Calculated properties

Within PET-OMAD-S (machine-learned potential), Sc2 Se1 Te2 (R-3m) (remark: doubtful: it includes the strain energy of another functional's geometry) is found to have an E_form of -1.36 eV/atom.
Ga4 Mn1 (Im-3m) was studied in LDA (remark: doubtful), where its average DOS within approximately ±0.4 eV of the Fermi level equals 0.438 states/eV per atom.
Within GGA-PBEsol, pyrochlore lanthanum zirconate (uniaxial [110] strain of -3%, laterally clamped) is found to have a strain energy Es of 12.59 meV atom⁻¹ and a uniaxial stress σ (positive in tension) of -9.409 GPa.
Mo1 S2 Se2 W1 (P-6m2) was studied in GFN1-xTB (tight binding) (remark: doubtful: it relaxed to a cell whose proportions differ from the given one's by over 8%), where its effective mass of electrons equals 0.83 mₑ.
Within GGA-PBEsol, Al2 Co1 Cu1 (P4/mmm) is found to have a net spin moment of 0.08 μ_B/atom.
A sheet of CaCl2 was studied in revPBE+D3(BJ), where its electron affinity (EA) equals 2.29 eV.
Pd4GeSi (P-6m2) was studied in revPBE, where its average DOS within approximately ±0.2 eV of the Fermi level equals 0.507 states/eV per atom.
ordered Na0.75Li0.25S (P-6m2) (uniaxial [0001] strain of -3%, laterally clamped) was studied in HSE06@PBE, where its calculated band gap Eg equals 2.36 eV.